Within GGA-PBEsol, the (100) face of monoclinic Al5Ti2 in C2/m (11.3 Å film) is found to have a density of states within about 0.2 eV of the Fermi energy of 0.783 states/eV per atom. Within HSE06, the (11-20) face of trigonal Ga3AuSc2 in P3m1 (8.6 Å film) is found to have a density of states within about 0.2 eV of the Fermi energy of 0.459 states/eV per atom. D03 WTa3 was studied in r²SCAN+SOC, where its density of states within about 0.2 eV of the Fermi energy equals 1.042 states/eV per atom and its average band velocity magnitude at EF equals 6.035 10⁵ m/s. CaAuBi in F-43m was studied in HSE12s, where its density of states within about 0.2 eV of the Fermi energy equals 0.068 states/eV per atom. Within r²SCAN, the (100) face of tetragonal NiMnYGe2 in I-4m2 (6.0 Å film) is found to have a density of states within about 0.2 eV of the Fermi energy of 0.545 states/eV per atom and a maximum spin magnetic moment on a single atom of 4.032 Bohr magnetons. Within HSE06, the (11-20) face of trigonal In2AgAuNi in P3m1 (8.8 Å film) (remark: doubtful) is found to have a density of states within about 0.2 eV of the Fermi energy of 0.381 states/eV per atom. Within vdW-DF3-opt2, the (10-10) face of trigonal ZrY2N3 in P-3m1 (11.6 Å film) is found to have a density of states within about 0.2 eV of the Fermi energy of 0.272 states/eV per atom. Within HISS, a (001) thin film of Ti5O2 (about 8 Å thick, with V for the outermost Ti) is found to have a density of states within about 0.2 eV of the Fermi energy of 0.388 states/eV per atom. Within LDA, the (110) face of tetragonal AlAg4Sc5 in P4/mmm (4.8 Å film) is found to have a density of states within about 0.2 eV of the Fermi energy of 1.382 states/eV per atom. A (100) thin film of Cu5NiPt4 (about 13 Å thick (on the ordered crystal's own axes), with Ag for the outermost Cu) was studied in HSE06, where its density of states within about 0.2 eV of the Fermi energy equals 0.284 states/eV per atom, its spin polarization near EF equals -12.52 % and its maximum spin magnetic moment on a single atom equals 1.408 Bohr magnetons. The (11-20) face of hexagonal SnNi2Sb in P-6m2 (3.9 Å film) was studied in GGA-PBEsol (remark: doubtful), where its density of states within about 0.2 eV of the Fermi energy equals 0.470 states/eV per atom. Within SG4, tetragonal Y4SiSe3 in I4/mmm is found to have a density of states within about 0.2 eV of the Fermi energy of 0.351 states/eV per atom. Within r²SCAN, rhombohedral Sn4AuCo2 in R-3m is found to have a density of states within about 0.2 eV of the Fermi energy of 0.481 states/eV per atom. Within BEEF-vdW, the (100) face of tetragonal Sc3SiN in P4/mbm (9.1 Å film) is found to have a density of states within about 0.2 eV of the Fermi energy of 0.979 states/eV per atom. Within r²SCAN, the (0001) face of rhombohedral Pt6Y2P in R-3m (22.7 Å film) is found to have a density of states within about 0.2 eV of the Fermi energy of 0.281 states/eV per atom. A (11-20) thin film of SnInAu2 (about 8 Å thick (on the ordered crystal's own axes), with Al for the outermost In) was studied in HSE06, where its density of states within about 0.2 eV of the Fermi energy equals 0.237 states/eV per atom.